First-principles data

Formula  Space group  Method  Formation energy [eV/atom]
barium copper sulfide fluoride  #129  r²SCAN+rVV10  -2.3